crystal & symmetry & method & remark & mixing enthalpy with respect to Fm-3m Cs$_{2}$SnCl$_{6}$ and Fm-3m Cs$_{2}$SnBr$_{6}$ [meV per atom] \\
\hline
Br$_{2}$Cl$_{4}$Cs$_{2}$Sn & I4/mmm & optB88-vdW & doubtful: the cell and its end members may not have kept one structure & 4.748 \\